Computed values

crystal & symmetry & functional & result \\
\hline
hexagonal CuVMo$_{2}$N$_{4}$ (copper vanadium molybdenum nitride) & P-6m2 & r2SCAN & total magnetic moment per atom 0.0 μB/atom \\
triclinic Mg$_{3}$Si$_{4}$O$_{12}$ & P-1 & HSE06 & computed minimum direct energy gap 5.65 eV \\